Calculations on an O vacancy with added N near the interface of SiO2 on Si0.5Ge0.5(001) strained to Si (z = 0.3 Å into Si<sub>0.5</sub>Ge<sub>0.5</sub>, with z = 0 at interface 1) with HSE06 hybrid DFT (remark: one site in one model; shallow levels aren't counted) yield a stable charge across the gap of Si0.5Ge0.5 of -1 e.

Calculations on a Si dangling bond (backed by one Ge, one O and one Si) with P in place of the Si near the interface of HfO2/SiO2 on Si0.5Ge0.5(001) strained to Si (depth 0.6 Å in Si<sub>0.5</sub>Ge<sub>0.5</sub> from interface 1, upper Si<sub>0.5</sub>Ge<sub>0.5</sub>(001)/SiO<sub>2</sub> interface) with HISS (remark: one site in one model; shallow levels aren't counted) yield a stable charge across the gap of Si0.5Ge0.5 of 0.00 e.